* C15H12N2O6 in P-1, No. 2: r²SCAN+rVV10 mean electron effective mass 16.00 m_e
* Cu3AlSe4 in I-42m: DFT-r2SCAN permittivity at 633 nm (ε1) 0.38, permittivity at 633 nm (ε2) 0.72
* titanium selenide (Ti2Se3) in Cc, No. 9: DFT-r2SCAN mean Bader charge (Ti) 1.60 e, mean Bader charge (Se) -1.06 e
* intermetallic SmCuSn in P63mc, No. 186: DFT-r2SCAN shear modulus 53.0 GPa, Young's modulus 130 GPa, Poisson ratio 0.23, density 8.21 g/cm³, hydrostatic bulk modulus 79.6 GPa, universal anisotropy index 0.31